Compound	Space group	Functional	Formation energy [eV/atom]
Ac1 Ge2	No. 191	PBE	-0.6
Heusler Ru2MnSn	-	r²SCAN	-0.2
Ag1 Li2 Sb1	No. 216	r²SCAN	-0.5
C3 Hf2 Nb3 Te4	No. 156	PBE	-0.6
Pt5 Sn1	No. 164	PBE	-0.2
Li4TeO4	Cm	r²SCAN	-1.7
Ba1 Ge2 S4	No. 12	r²SCAN	-0.9
Au2 Bi1 Sr2	No. 127	PBE	-0.8
Ni1 Sb3	No. 204	r²SCAN	-0.1
Cl2 F4 K2 Mn1	No. 139	r²SCAN+U	-2.5
Na1 P1 S2	No. 8	HSE06	-0.5
Cs1 I6 Sb1	No. 15	r²SCAN+rVV10	-0.6